Computed values

We ran ωB97M(2)//PBE0-D3(BJ) on the gas-phase reaction TiCl3(StBu) → TiCl3(SH) + Me2C=CH2 (remark: not checked against measurements) and found that its ΔrH(298 K) is 89.5 kJ/mol.